Computed values

r2SCAN+U gives inverse trirutile Cr2O6W(001) surface in P4_2/mnm (top layer CrO2, then WO2) a surface energy per unit area of 1.66 J m⁻².

r2SCAN predicts that monoclinic BaF7Nb(010) surface in P2_1/m (top layer F, then F and BaNbF3) has a surface energy per unit area of 0.30 J m⁻².

r2SCAN predicts that orthorhombic neptunium(001) surface (top layer Np, then Np and Np) has a surface energy per unit area of 2.17 J m⁻².

r2SCAN gives a (110)-oriented surface of tetragonal ZnCN2 (zinc cyanamide) in I-42d (top layer N, then C) a surface energy per unit area of 0.42 J m⁻².

r2SCAN gives monoclinic P7Sr(001) surface in P2_1/c (top layer P, then Sr) a surface energy per unit area of 0.72 J m⁻².

r2SCAN gives the (10-1) surface of Sr5CaO6 in C2/m (ending in Sr5CaO6 over Sr5CaO6) a surface energy per unit area of 0.63 J m⁻².

r2SCAN predicts that the (10-10) surface of SrIn3 in P63/mmc (ending in 2 In over In) has a surface energy per unit area of 0.63 J m⁻².

r2SCAN gives orthorhombic PdPu(100) surface in Pnma (top layer Pd, then Pu) a surface energy per unit area of 1.22 J m⁻².

r2SCAN predicts that monoclinic Ge2LaPt2(10-1) surface in P2_1/c (top layer a half layer of Pt, then Pt, LaGe, Ge, Ge, LaGe, Pt, 2 Pt and Pt) has a surface energy per unit area of 1.24 J m⁻².

r2SCAN predicts that NiAs-type manganese antimonide(10-10) surface in P6_3/mmc (top layer Sb, then 2 Mn) has a surface energy per unit area of 0.77 J m⁻².

r2SCAN+U gives the (0001) surface of ScInW2O8 in P-3m1 (ending in half a plane of In over O) a surface energy per unit area of 0.17 J m⁻².

r2SCAN predicts that orthorhombic B2BaGa2O7(111) surface in Cmcm (top layer a half layer of O, then GaB, O, O, a half layer of O and BO) has a surface energy per unit area of 1.07 J m⁻².

r2SCAN+U gives Tutton salt K2Ni(SO4)2·6H2O(001) surface (top layer H, then a half layer of H, OH, 2 O, KH and SO2H) a surface energy per unit area of 0.38 J m⁻².

r2SCAN predicts that a (11-20)-oriented surface of hexagonal MgNH (magnesium imide) in P6/m (top layer 2 H, then MgNH) has a surface energy per unit area of 0.56 J m⁻².

r2SCAN predicts that the (11-1) surface of Sr2V2O7 in C2/m (ending in 2 O over V) has a surface energy per unit area of 0.66 J m⁻².

r2SCAN+rVV10 predicts that the (110) surface of In2SnSe in I-42d (ending in In2SnSe over In2SnSe) has a surface energy per unit area of 0.49 J m⁻².

r2SCAN gives cubic AsPdSe(110) surface in P2_13 (top layer Se, then Pd2AsSe) a surface energy per unit area of 0.76 J m⁻².

r2SCAN predicts that wurtzite zinc oxide(10-10) surface (top layer ZnO, then ZnO) has a surface energy per unit area of 1.11 J m⁻².

r2SCAN+U gives hexagonal strontium nickelate(10-10) surface in P6_3/mmc (top layer Sr, then O) a surface energy per unit area of 0.72 J m⁻².

r2SCAN predicts that tetragonal MoNTa(101) surface in P4/nmm (top layer Ta, then MoN) has a surface energy per unit area of 3.43 J m⁻².

r2SCAN predicts that tetragonal Ga2PSb(110) surface in I-42d (top layer Ga, then SbP) has a surface energy per unit area of 0.68 J m⁻².

r2SCAN predicts that tetragonal In5LaPd(100) surface in P4/mmm (top layer a half layer of In, then LaPdIn2) has a surface energy per unit area of 0.82 J m⁻².

r2SCAN+U predicts that cubic Ni2O7Sc2(100) surface in Fd-3m (top layer a half layer of Ni2Sc2, then O) has a surface energy per unit area of 2.72 J m⁻².

r2SCAN predicts that orthorhombic Al2O6Se(101) surface in Pnnm (top layer O, then AlO) has a surface energy per unit area of 1.02 J m⁻².